DFT results

I-42d CdSnP2(110) on I-42d CdGeAs2(110) | r2SCAN+rVV10 with HSE06 band edges (remark: not checked against measurements) | valence-band edge of CdSnP2 above that of CdGeAs2: -0.41 eV | conduction-band edge of CdSnP2 above that of CdGeAs2: 0.34 eV